Computed values

Calculations on Ru₂SrSiGe in I4mm with r²SCAN+D3(BJ) yield a density of states within about 0.4 eV of the Fermi level of 0.403 states/eV per atom and an energy of mixing from SrRu2Ge2 and SrRu2Si2 in the I4/mmm structure of -4.337 meV/atom. Calculations on PtLaGe in Fdd2 with optB86b-vdW yield a density of states within about 0.4 eV of the Fermi level of 0.676 states/eV per atom. Calculations on Sr3Ag2Cu2P4 in P-3m1 with rMS-RPBEl yield a density of states within about 0.4 eV of the Fermi level of 0.369 states/eV per atom. Calculations on Al₄RhCu₃ in Im-3m with HISS yield a density of states within about 0.4 eV of the Fermi level of 0.171 states/eV per atom and a highest zone-centre vibration of the computed cell of 334.0 cm⁻¹.